Simulation summary

Ti4TaRu (C2/m), (110) surface, 11.6 Å film / HSE06 / theoretical band gap 0.0 eV